Calculated properties

- cubic NiAl in Pm-3m, cubic, Ag replacing Ni (AgNi): GGA-PBEsol (remark: not checked against measurements) defect formation energy relative to the lowest-energy Ag site at the Ni-rich limit where a native defect becomes spontaneous 1.06 eV, defect formation energy relative to the lowest-energy Ag site at the Al-rich limit where a native defect becomes spontaneous 0.00 eV, formation energy relative to the most stable Ag site, at the midpoint of the chemical potential range 0.07 eV